DFT results

| crystal | space group | case | method | electron affinity [eV] |
|---|---|---|---|---|
| Cu2HfSSe2 | C2/m | (001) surface, 19.9 Å film | BEEF-vdW | 4.08 |
| O$_4$SiSr$_2$ | Fddd | (010) slab, film 12.7 angstroms in thickness | r²SCAN | 2.04 |
| Br$_3$CsK$_2$ | Immm | (010) slab, film 3.4 angstroms in thickness | r²SCAN+D4 | 0.98 |
| BaSiSr | F-43m | (110) slab, film 13.6 angstroms in thickness | r²SCAN | 2.45 |
| Se$_2$Te | - | substitutional S impurity at the Se site in a sheet, on 1 of 24 sublattice sites | GGA-PBEsol | 3.86 |
| CdHg3ZnTe5 | R3m | (11-20) surface, 9.1 Å film | r²SCAN | 4.01 |
| ordered W$_{0.6}$Mo$_{0.4}$S$_2$ | Cm | nanosheet, 1 monolayer | r²SCAN+D3(BJ) | 4.16 |
| HgK$_2$Se$_4$Sn | I-42m | (100) slab, film 12.0 angstroms in thickness | vdW-DF-cx | 3.96 |